{"formula": "Y4BSeS2", "sg": "#65", "xc": "PBEsol", "average volume per atom [Å³ per atom]": 20.7}
{"formula": "Zr2Nb2CN3", "sg": "R3m", "xc": "r2SCAN+D3(BJ)-ATM", "average volume per atom [Å³ per atom]": 11.5}